DFT results

DFT-r2SCAN run on ScGa₃S₆(112̄1) surface [No. 144] finished: γ_surf = 0.45 J m⁻²
DFT-r2SCAN run on Ag₃Au₃Ge₁₀P₁₂(213̄1) surface [No. 160] (remark: may be polar) finished: γ_surf = 0.80 J m⁻²
DFT-r2SCAN run on La₂ZnO₂(0 0 1) surface [No. 139] finished: γ_surf = 0.75 J m⁻²
DFT-r2SCAN run on TbNiC₂(1 1 1) surface [No. 38], spin-paired calculation finished: γ_surf = 1.51 J m⁻²